First-principles data

nickeline (NiAs), r2SCAN structure | PBEsol + Boltzmann transport with a constant mean free path (remark: the same calculation in r2SCAN missed its lab check; the lattice has imaginary phonons at 295 K in one or more functionals; the mean Hall coefficient's sign depends on the scattering that is assumed) | apparent carrier density from the size of the mean Hall coefficient at 295 K 13.6 ×10²² cm⁻³ | Hall mobility at 295 K per nm of mean free path 0.567 cm²/(V s)
NaSi6 [Cmcm], r2SCAN structure, axes a < b < c | LAK + Boltzmann transport with a constant mean free path (remark: the same calculation in r2SCAN missed its lab check; so anisotropic that a polycrystal's value can lie far from the mean) | apparent carrier density from the size of the mean Hall coefficient at 295 K 1.03 ×10²² cm⁻³ | Hall mobility at 295 K per nm of mean free path 2.62 cm²/(V s)
CaAuCd [Pnma], r2SCAN structure, axes b < a < c | LAK + Boltzmann transport with a constant mean free path (remark: the same calculation in r2SCAN missed its lab check) | apparent carrier density from the size of the mean Hall coefficient at 295 K 7.54 ×10²² cm⁻³ | Hall mobility at 295 K per nm of mean free path 0.489 cm²/(V s)
B1 LaSb, r2SCAN structure | LAK + Boltzmann transport with a constant mean free path (remark: the same calculation in r2SCAN missed its lab check; without dispersion, so weakly bound layers or chains may lie too far apart; its Fermi surface is small, so slight doping could change this greatly) | apparent carrier density from the size of the mean Hall coefficient at 295 K 0.0706 ×10²² cm⁻³ | Hall mobility at 295 K per nm of mean free path 2.93 cm²/(V s)
TiP-type HfP, r2SCAN structure | r2SCAN + spin-orbit coupling + Boltzmann transport with a constant mean free path (remark: the same calculation in r2SCAN missed its lab check) | apparent carrier density from the size of the mean Hall coefficient at 295 K 0.445 ×10²² cm⁻³ | Hall mobility at 295 K per nm of mean free path 4.80 cm²/(V s)
rocksalt SnP [Fm-3m], r2SCAN structure | r2SCAN + Boltzmann transport with a constant mean free path (remark: this method missed its lab check) | apparent carrier density from the size of the mean Hall coefficient at 295 K 2.64 ×10²² cm⁻³ | Hall mobility at 295 K per nm of mean free path 2.58 cm²/(V s)
Y2Ni2Sn [Immm], r2SCAN structure, axes a < b < c | r2SCAN + Boltzmann transport with a constant mean free path (remark: this method missed its lab check; the bands' parts of the mean Hall coefficient nearly cancel, so unequal scattering could change even its sign) | apparent carrier density from the size of the mean Hall coefficient at 295 K 4.36 ×10²² cm⁻³ | Hall mobility at 295 K per nm of mean free path 0.913 cm²/(V s)
Rh5Ga2As [Pbam], r2SCAN structure, axes c < a < b | PBEsol + Boltzmann transport with a constant mean free path (remark: the same calculation in r2SCAN missed its lab check) | apparent carrier density from the size of the mean Hall coefficient at 295 K 9.74 ×10²² cm⁻³ | Hall mobility at 295 K per nm of mean free path 0.364 cm²/(V s)
Pd2Tl [Pnma], r2SCAN structure, axes b < a < c | r2SCAN + spin-orbit coupling + Boltzmann transport with a constant mean free path (remark: the same calculation in r2SCAN missed its lab check; so anisotropic that a polycrystal's value can lie far from the mean) | apparent carrier density from the size of the mean Hall coefficient at 295 K 3.46 ×10²² cm⁻³ | Hall mobility at 295 K per nm of mean free path 1.20 cm²/(V s)
C14 Laves phase Na2Ba [P63/mmc], r2SCAN structure | r2SCAN + Boltzmann transport with a constant mean free path (remark: this method missed its lab check; a lower, magnetic state may exist; the bands' parts of the mean Hall coefficient nearly cancel, so unequal scattering could change even its sign) | apparent carrier density from the size of the mean Hall coefficient at 295 K 0.533 ×10²² cm⁻³ | Hall mobility at 295 K per nm of mean free path 3.05 cm²/(V s)
CaRh2B2 [Fddd], r2SCAN structure, axes a < b < c | r2SCAN + spin-orbit coupling + Boltzmann transport with a constant mean free path (remark: the same calculation in r2SCAN missed its lab check) | apparent carrier density from the size of the mean Hall coefficient at 295 K 0.802 ×10²² cm⁻³ | Hall mobility at 295 K per nm of mean free path 1.91 cm²/(V s)
Mg3Ir [P6_3/mmc], r2SCAN structure | LAK + Boltzmann transport with a constant mean free path (remark: the same calculation in r2SCAN missed its lab check) | apparent carrier density from the size of the mean Hall coefficient at 295 K 5.18 ×10²² cm⁻³ | Hall mobility at 295 K per nm of mean free path 0.784 cm²/(V s)
Sc2Ru12P7 [P-6], r2SCAN structure | r2SCAN + spin-orbit coupling + Boltzmann transport with a constant mean free path (remark: the same calculation in r2SCAN missed its lab check; so anisotropic that a polycrystal's value can lie far from the mean) | apparent carrier density from the size of the mean Hall coefficient at 295 K 1.12 ×10²² cm⁻³ | Hall mobility at 295 K per nm of mean free path 2.02 cm²/(V s)
Pd8In2Se [P4/mmm], r2SCAN structure | PBEsol + Boltzmann transport with a constant mean free path (remark: the same calculation in r2SCAN missed its lab check) | apparent carrier density from the size of the mean Hall coefficient at 295 K 0.935 ×10²² cm⁻³ | Hall mobility at 295 K per nm of mean free path 2.14 cm²/(V s)
Ru2P [Pnma], r2SCAN structure, axes b < a < c | r2SCAN + Boltzmann transport with a constant mean free path (remark: this method missed its lab check; the bands' parts of the mean Hall coefficient nearly cancel, so unequal scattering could change even its sign) | apparent carrier density from the size of the mean Hall coefficient at 295 K 5.52 ×10²² cm⁻³ | Hall mobility at 295 K per nm of mean free path 0.541 cm²/(V s)
HfRuSi [Ima2], r2SCAN structure, axes c < a < b | PBEsol + Boltzmann transport with a constant mean free path (remark: the same calculation in r2SCAN missed its lab check; so anisotropic that a polycrystal's value can lie far from the mean) | apparent carrier density from the size of the mean Hall coefficient at 295 K 1.09 ×10²² cm⁻³ | Hall mobility at 295 K per nm of mean free path 1.99 cm²/(V s)